First-principles data

Q: What does ωB97X-D3(BJ) give for the saddle point for the gas-phase SiF$_3$I + HI → SiF$_2$I$_2$ + HF protonolysis reaction (singlet path)?
A: The r_H–F (forming bond) is 1.05 Å and the H–F Mayer bond order (forming bond) is 0.61.